Calculated properties

Tl$_{2}$Pd$_{5}$Se$_{6}$ (space group No. 164), element: Pd by r2SCAN meta-GGA -> average screening contribution to the Pd 3d5/2 shift 0.39 eV